First-principles data

vapor-phase elimination of atomic Cl from SnCl$_{2}$Br to give SnClBr | B2GP-PLYP-D3(BJ)//ωB97X-D3(BJ) (remark: not checked against measurements) | bond dissociation energy at 0 K 1.79 eV
gas-phase dissociation Ni(acac)2 → Ni(acac) + acac, acac: acetylacetonato | PBE0-D3(BJ)//ωB97X-D3(BJ) (remark: not checked against measurements; a ground state's spin is unsure) | bond dissociation energy at 0 K 3.74 eV
the gas-phase dissociation Hf(vinyl)(OMe)3 → Hf(vinyl)(OMe)2 + OCH3 | ωB97M-V//ωB97X-D3(BJ) (remark: not checked against measurements) | bond dissociation energy at 0 K 5.26 eV
gas-phase dissociation GeH3(OiPr) → GeH3 + OiPr | ωB97M-V//ωB97X-D3(BJ) (remark: not checked against measurements) | bond dissociation energy at 0 K 3.70 eV
ZrCl$_{3}$ + SiH$_{3}$ dissociation channel of the isolated Zr(SiH$_{3}$)Cl$_{3}$ molecule | B2GP-PLYP-D3(BJ)//ωB97X-D3(BJ) (remark: not checked against measurements) | bond dissociation energy at 0 K 2.42 eV
gas-phase dissociation Si(NMe2)3 → Si(NMe2)2 + NMe2 | PBE0-D3(BJ)//ωB97X-D3(BJ) (remark: not checked against measurements) | bond dissociation energy at 0 K 2.04 eV
the gas-phase dissociation Si(NH2) → Si + NH2 | ωB97M-V//ωB97X-D3(BJ) (remark: not checked against measurements) | bond dissociation energy at 0 K 4.43 eV
vapor-phase elimination of atomic Cl from NbCl$_{2}$ to give NbCl | r2SCAN-D4//ωB97X-D3(BJ) (remark: not checked against measurements) | bond dissociation energy at 0 K 5.00 eV
vapor-phase elimination of atomic Cl from GaCl(PH$_{3}$) to give Ga(PH$_{3}$) | ωB97M-V//ωB97X-D3(BJ) (remark: not checked against measurements) | bond dissociation energy at 0 K 4.73 eV
gas-phase dissociation Nb(O)Me2 → Nb(O)Me + CH3 | B2GP-PLYP-D3(BJ)//ωB97X-D3(BJ) (remark: not checked against measurements) | bond dissociation energy at 0 K 2.97 eV
vapor-phase elimination of atomic Br from CHBr to give CH | CCSD(T)//ωB97X-D3(BJ) (remark: not checked against measurements; a ground state's spin is unsure; spin-contaminated) | bond dissociation energy at 0 K 3.27 eV
the gas-phase dissociation SbO2 → SbO + O | CCSD(T)//ωB97X-D3(BJ) (remark: not checked against measurements) | bond dissociation energy at 0 K 2.98 eV